First-principles data

crystal & space group & case & functional & remark & largest spin moment on one atom [μB] \\
\hline
wolframite-type MgWO$_4$ & P2/c & phosphorus incorporated on the oxygen sublattice (next to 1 W), site fraction 1/16 & HSE & doubtful & 0.407 \\
monoclinic ZnMoF$_6$ & C2/m & isolated sheet, 1L & r²SCAN+rVV10 & - & 1.259 \\
TiHf2NbO8 & P1 & - & HISS & - & 0.752 \\
Zr5Fe4Co & P4/mmm & (110) surface, 6.6 Å film & GGA-PBEsol & - & 1.421 \\
rhombohedral La$_2$CoRhO$_6$(11-20) slab & R-3 & 11.2 Å slab & HISS & - & 3.207 \\
double perovskite La$_2$NiPtO$_6$(010) slab & - & 11.3 Å slab & HSE12s & - & 1.720 \\
ReOCl4 & I4 & neutral Cl vacancy, 30-atom cell & r²SCAN+rVV10 & doubtful & 0.692 \\
trigonal Mg$_2$SiO$_4$ & P-3m1 & niobium incorporated on the silicon sublattice, site fraction 1/6 & r²SCAN & doubtful & 0.495 \\